DFT results

Task: estimate the r2SCAN result for BaMg$_2$AsBi (space group Cm, #8) (Cm configuration, 61% heteroatomic pairs).
Answer: volume 30.5 Å³ per atom

Task: estimate the r2SCAN+D3(BJ) result for As$_2$S$_2$Se (space group R-3m, #166).
Answer: volume 21.1 Å³ per atom